Fe₆OF₁₁ [Cm] | r2SCAN+U | valence-band separation E_v1 − E_v2 within the VBM spin channel 0.22 eV | depth of the opposite-spin valence-band top below the VBM 0.03 eV
Ba2Ag4GaSn3 [P-4m2] | r2SCAN | wavelength of the dip in reflectivity 490 nm | reflectance at the dip 36 %
LiSnN [C2/m] | r2SCAN+rVV10 | formation enthalpy -0.31 eV/atom
CuInI₂Br₂ [P1] | r2SCAN+rVV10 | electron effective mass m_n* (density of states) 0.40 mₑ | effective density of states at the conduction band edge at 300 K 6.4e+18 cm⁻³ | energy separation between the two lowest conduction bands 2.10 eV | m_h* 2.5 mₑ | density of states effective mass of holes 3.1 mₑ | effective density of states for holes at T = 300 K 1.4e+20 cm⁻³